DFT results

Crystal; Space group; Case; Method; Remark; Result
cubic MoInCsS4; No. 216; on the lattice of CsLiMoS4; GGA-PBEsol; -; DOS within ~0.2 eV of EF 0.716 states/eV per atom
LiGa; Fd-3m; -; GGA-PBEsol; doubtful; DOS within ~0.2 eV of EF 0.145 states/eV per atom
WPI; -; freestanding sheet, +1.5% biaxial strain in its plane; DFT-LDA; doubtful; DOS within ~0.2 eV of EF 0.468 states/eV per atom
cubic InAg; No. 221; on the lattice of AgCd; r²SCAN; -; "DOS within ~0.2 eV of EF 0.347 states/eV per atom; Fermi-surface average of vF 12.37 10⁵ m/s; C11 98.01 GPa; C12 119.8 GPa; C44 8.23 GPa"